DFT results

According to PBEsol, BaLa₂HfO₆ (space group P4/mmm, No. 123) has a heat of formation of -2.41 eV per atom.
At the PET-OMat-S (machine-learned potential) level, L10 CoNi (space group P4/mmm, No. 123) shows a heat of formation of 0.00 eV per atom.
According to optB88-vdW, NbMoS2Se2 (space group P3m1) has a heat of formation of -0.94 eV per atom.
At the rev-vdW-DF2 level, Ge₄SSe₃ (space group Pm, No. 6) shows a heat of formation of -0.28 eV per atom.
According to PBEsol, Mg₂Cd₂SeTe₃ (space group Fmm2, No. 42) has a heat of formation of -0.66 eV per atom.
At the MACE-MPA-0 (machine-learned potential) level, La₂ZnSnO₆ (space group R3̄, No. 148) shows a heat of formation of -2.65 eV per atom.
According to MACE-MPA-0 (machine-learned potential), PbWS₂Te₂ (space group P3m1, No. 156) (remark: doubtful: it includes the strain energy of another functional's geometry) has a heat of formation of -0.18 eV per atom.
According to PBE, CaLaRu₂O₆ (space group Fm3̄m, No. 225) has a heat of formation of -1.85 eV per atom.
According to PBE, RhCu (space group P6₃/mmc, No. 194) has a heat of formation of 0.08 eV per atom.
According to MACE-MPA-0 (machine-learned potential), KLa₂TaO₆ (space group P2₁/c, No. 14) (remark: doubtful) has a heat of formation of -3.21 eV per atom.
According to PBEsol, ScGaAl₄N₆ (space group Cm, No. 8) has a heat of formation of -1.39 eV per atom.
At the PET-OMAD-S (machine-learned potential) level, GeSc₂Se₂Te₂ (space group I4̄m2, No. 119) shows a heat of formation of -0.99 eV per atom.